DFT results

An O atom (bonded to 3 Hf at 2.06 to 2.14 Å; 1.9 Å from the defect's centre; 6.9 Å into the amorphous HfO2 from the interface) at an O vacancy (charge +2; 6.6 Å into the amorphous HfO2 from the interface) in a stack of Si(001)–HfO2 interface was studied in HSE06 ΔSCF (remark: atoms' shifts narrowly missed their lab check; one small model of the interface; not converged with the cell's size), where its O 1s core-level shift with respect to the mean binding energy in the interior of a-HfO2 without the defect equals 0.56 eV.
interstitial H in amorphous In-Ge-O with an In/Ge atomic ratio of 5/1 (H bound to a pair of In atoms at distances of 1.81 and 2.24 Å, q = -1, no O closer to H than the one at 2.45 Å) was studied in r2SCAN meta-GGA (remark: a learned potential made the glass; this method's wavenumbers just missed their lab check), where its maximum harmonic vibrational wavenumber of H equals 1422 cm-1 and its Bader charge of the hydrogen atom equals -0.43 e.
Within PBE0-D3(BJ)/SMD//B3LYP-D4, the aqueous cleavage of the Ge-Ge bond of GeH3-GeH3 (a cluster model of germanium) by NH2O⁻ (3 additional explicit water molecules, 1 M etchant, direct pathway without adduct formation) (remark: this method missed its lab check; the vibrations don't confirm a saddle) is found to have a free energy ΔG at 25 °C of the first activated complex, in which Ge-O forms as Ge-Ge breaks, taking the separated reactants as zero of 95.4 kJ mol⁻¹.
Within rev-vdW-DF2//r2SCAN+rVV10, the reaction O-H* + O-Pd(acac)* → (O)2Pd* + Hacac (later ligand exchange; following O-H* + Pd(acac)2 → O-Pd(acac)* + Hacac; the grafted Pd is bonded to one O and one OH of the surface) on a-SiO2 (4.1 OH/nm²) (computational cell spanning 1.45 nm^2) (remark: r2SCAN+rVV10 missed its lab check on barriers; may be largely strain; one patch of a glass that a learned potential made) is found to have an activation energy measured from the first image of the path of 0.98 eV and an E_a,rev (from adsorbed products) of 0.11 eV.
the reactant complex of the gas-phase silylation Sc(N(CH3)2)3 + Si2H6 → Sc(N(CH3)2)2(SiH3) + SiH3N(CH3)2 (2S+1 = 1) was studied in r2SCAN-D4//ωB97X-D3(BJ) (remark: not checked against measurements), where its enthalpy relative to the separated reactants at 298 K equals -39.9 kJ mol⁻¹.
Within r2SCAN meta-GGA, a Ga atom (with a share of the trapped electrons; neighbours O at 1.91, 1.94 and 1.95 Å; nearest metal Zn at 2.42 Å; 1.6 Å from the defect) at an O vacancy with one H 2.8 Å away (charge -1; as H on metal; the missing O was bonded to 1 Ga and 2 Zn; the metals nearest to the vacant site are Zn at 1.5 Å, Ga at 1.6 Å, Zn at 1.9 Å, Zn at 3.2 Å and Zn at 3.5 Å) in amorphous ternary oxide containing gallium and zinc in a mole ratio of 1 to 5 (remark: not checked against measurements; a learned potential made the glass; metals trap two of the electrons, and in HSE06 such forms are almost never as stable as charge +1; without the cell's charged background, about 0.2 eV higher per unit of positive charge; with the core hole its sign may differ) is found to have a ΔE_B(Ga 1s, initial state) with respect to the pristine-film Ga average of 0.29 eV and an initial-state ΔBE(Ga 1s) vs. the same atom without the defect of 0.28 eV.
Within LAK on r2SCAN geometries, 3C-SiC (F-43m) with Se on 1.56% of the C sites (7.6×10²⁰ cm⁻³) (periodic array of neutral dopants, at the undoped r2SCAN lattice, no spin-orbit coupling) (remark: the same calculation in HSE06 missed its lab check) is found to have a computed Δ(E_C − E_V) of the pristine host with the same density n of jellium-compensated electrons of -0.051 eV, an electron optical effective mass (undoped host, same electron concentration, jellium background) of 0.377 mₑ and an unscreened Drude plasma energy with the dopants replaced by jellium at the same free-electron density of 2.35 eV.
Within PBEsol ΔSCF on r2SCAN+rVV10 geometries, a C atom (bonded to 3 H and N; one of 8 alike) of intact adsorbed Mo(NMe2)4 on a-HfO2 (6.7 OH/nm²) (surface concentration Γ = 0.84 nm⁻²) (remark: not checked against measurements; one small patch, and a learned potential made the glass; a lower magnetic state wasn't used; at best metastable, as a reacted form is lower) is found to have a C 1s CLS vs. C bonded to 3 H and N in gaseous Mo[N(CH3)2]4 of -0.63 eV.
Within LDA on r2SCAN+rVV10 geometries, a shorted capacitor of polar (Pca21) Hf0.5Zr0.5O2 (001) between Ti-ended TiN(111) electrodes (8 cation planes thick, ordered alloy, rock-salt TiN strained to fit the film, abrupt single-domain model, polarization counted from cubic fluorite, with Al in place of the metal of the electrode's first plane at its top interface, at the top electrode) (remark: the same calculation in r2SCAN+rVV10 missed its lab check; electrons in the film probably pin an interface's barrier; includes any change in the interface's bonding) is found to have a change in electron Schottky barrier height on polarization reversal (P away from minus toward the electrode) of 0.39 eV.
An Al-on-B substitution adjacent to a Si-on-B substitution in hexagonal BN (at the measured lattice, charge 0, spin 1/2, about C1 symmetry, nucleus: Al with 4 N at 1.75 to 2.07 Å, part of the defect, 2.78 Å from the atom with the most spin) was studied in HSE06 hybrid DFT (remark: the isotropic part lacks core polarization), where its ²⁷Al principal hyperfine constant A_ii (smallest in magnitude) equals -2.59 MHz, its ²⁷Al principal hyperfine constant A_ii (middle in magnitude) equals -4.21 MHz and its aluminum-27 A-tensor principal value with the largest magnitude equals -4.81 MHz.
Within r2SCAN meta-GGA, an O atom (bonded to 1 Hf at 1.97 Å and 2 Mo at 1.98 to 2.08 Å; 3.0 Å from the defect's centre; 1.3 Å outside the electrode's outer plane) at interstitial O (3.8 Å into the monoclinic HfO2(010) from the electrode's outer plane) in a stack of Mo(110)/m-HfO2(010)/Mo(110) (+5.6 O/nm²) (remark: one small model of the interface; includes a wider rearrangement of the stack; atoms move off their sites) is found to have a ground-state atoms-in-molecules (AIM) charge on O of -1.22 e.
Within PBEsol at r2SCAN's lattice, Al on Ti's site next to interstitial H in rutile TiO2 (P42/mnm) (charge 0, C1 symmetry, local vibrational mode: the highest of 2, mainly a stretch of O-H) (remark: the perfect host has unstable modes in r2SCAN) is found to have a harmonic vibrational frequency of 3356 cm-1.
Al on Ga's site with added H near the interface of amorphous Al2O3 on β-Ga2O3(-201) (at a depth of 0.5 Å inside the β-Ga2O3, measured from interface 1) was studied in HSE06 hybrid DFT (remark: one site in one model; not checked against measurements), where its passivation reaction energy (negative if exothermic) exchanging atoms with H2 molecules (Fermi level at mid-gap of β-Ga2O3) equals -1.15 eV.
Within DFT (PBEsol), the band of the antisymmetric C-H stretch of CH3 bonded to Al (4 modes per cell) at the reacting site before the step AlMe2* → AlMe* + Me* (earlier: AlMe3 monomer dissociates at its bond to Me) on a-InGaZnO4, bare surface (slab model with a cell area of 1.2 nm²) (remark: not checked against measurements; one small patch, and a learned potential made the glass) is found to have an out-of-plane IR intensity per cell of 4.4 km/mol.
A Ga atom (bonded to 4 O; 3.85 Å from the defect) at an O vacancy (charge 0; the missing O was bonded to 2 In and 1 Zn; nearest metals In at 1.7 Å, In at 2.2 Å, Zn at 2.4 Å, In at 3.0 Å and In at 3.1 Å) in a-In–Ga–Zn–O with cation ratio In:Ga:Zn = 2:1:3 was studied in LAK on r2SCAN geometries (remark: such values missed their lab check; a learned potential made the glass), where its ⁷¹Ga quadrupole coupling C_Q (eQV_zz/h) equals 11.8 MHz.
a wurtzite Al0.67Sc0.33N(0001) film sandwiched between two Mo(110) electrodes under short-circuit boundary conditions (8 cation planes thick, ordered alloy with zigzag chains of the rarer cation, bcc Mo strained to fit the film, abrupt single-domain model, with Al in place of the metal of the electrode's first plane at its top interface, at the bottom electrode) was studied in PBEsol with a finer k-mesh on r2SCAN+rVV10 geometries (remark: the same calculation in r2SCAN+rVV10 missed its lab check; an electrode reconstructed; includes any change in the interface's bonding), where its change in electron Schottky barrier height on polarization reversal (P away from minus toward the electrode) equals -0.39 eV.